DFT results

an N vacancy with added H near the interface of Al2O3 on GaN(0001) (6.2 Å into the GaN from interface 2, the N face, (000-1), of GaN against Al2O3) was studied in TASK (remark: one site in one model; a metastable level in HSE06; the passivant doesn't stay bonded at the defect; the same calculation in HSE06 missed its lab check), where its trap energy ET − EV for the +2/+1 transition, with respect to the GaN valence band equals 2.00 eV.
Ga vacancy near the pseudomorphic Al₀.₂₅Ga₀.₇₅N/GaN(0001) interface (1.6 Å into GaN from interface 2, N-polarity (000-1) face of GaN touching Al₀.₂₅Ga₀.₇₅N, 4 bonds to N) was studied in TASK (remark: one site in one model; one charge is only metastable; the defect moves or rebonds away from this site; the same calculation in HSE06 missed its lab check), where its trap energy ET − EV for the +4/+3 transition, with respect to the GaN valence band equals -0.51 eV.
interstitial H near the SiO₂/GaN(1-100) interface (distance 1.3 Å into GaN from interface 2, bonding: 1 N at q = +1, 3 Ga at q = -1) was studied in HISS (remark: one site in one model; a metastable level in HSE06; the H stays a proton, with its electrons on the stack's own atoms; its depth differs with its charge; the same calculation in HSE06 missed its lab check), where its trap energy ET − EV for the 0/-1 transition, with respect to the GaN valence band equals 3.43 eV.
an O vacancy near the interface of HfO2 on GaN(0001) (2.1 Å into the amorphous HfO2 from interface 2, the N face, (000-1), of GaN against HfO2, at a site bonded to 3 Hf) was studied in HSE06 hybrid DFT (remark: one site in one model; a lower structure may be missing; this method missed its lab check), where its trap energy ET − EV for the +2/+1 transition, with respect to the GaN valence band equals 2.51 eV, its Ec − E(+2/+1), GaN equals 0.70 eV, its thermodynamic transition level ε(+2/+1) relative to the valence band maximum of amorphous HfO₂ equals 3.30 eV and its E_CBM(a-HfO₂) − ε(+2/+1) equals 2.25 eV.
a •N≡Ga3 dangling bond with an added F, near the interface of Si₃N₄ on polar-face GaN (in the GaN, 1.1 Å away from interface 2 with Si₃N₄, nitrogen face (000-1)) was studied in TASK (remark: one site in one model; a lower structure may be missing; the passivant doesn't stay bonded at the defect; the defect moves or rebonds away from this site; the same calculation in HSE06 missed its lab check), where its trap energy ET − EV for the 0/-1 transition, with respect to the GaN valence band equals 1.31 eV and its trap energy ET − EV for the -1/-2 transition, with respect to the GaN valence band equals 1.55 eV.
a Ga vacancy near the interface of pseudomorphic Al0.5Ga0.5N on GaN(0001) (1.0 Å into the Al0.5Ga0.5N from interface 2, the N face, (000-1), of GaN against Al0.5Ga0.5N, at a site bonded to 4 N) was studied in HSE06 hybrid DFT (remark: one site in one model; a metastable level; the defect moves or rebonds away from this site; this method missed its lab check), where its trap energy ET − EV for the +3/+2 transition, with respect to the GaN valence band equals 0.94 eV, its Ec − E(+3/+2), GaN equals 2.27 eV, its trap energy ET − EV for the +3/+2 transition, with respect to the Al₀.₅Ga₀.₅N valence band equals 1.31 eV and its Ec − E(+3/+2), Al₀.₅Ga₀.₅N equals 2.84 eV.